crystal; case; theory; remark; N 1s BE (vs. E_vac of the adsorbate-free surface, one-point calibration to experiment) [eV]
hydroxylated α-Al2O3(0001), with 15.3 bridging OH per nm²; "N atom (in a molecule with no bond to the surface; bonded to N and C) of intact adsorbed benzotriazole, coverage 0.73 per nm²"; r²SCAN ΔSCF on r²SCAN+rVV10 geometries; its lab check passed, but had no case like this; 404.00